Computed values

According to optB88-vdW//rev-vdW-DF2, the reaction Ru(PF3)5* → Ru(PF3)4* + PF3* on Ru(0001) precovered with 1.9 PF3 per nm² (1.59 nm² cell) (remark: the same calculation in rev-vdW-DF2 missed its lab check on clean surfaces' barriers; any barrier to entering the layer is left out; the saddle is mainly another motion than the bond's breaking; further bonds break past the saddle) has an energy of the transition state relative to the gas-phase reactant of -0.67 eV.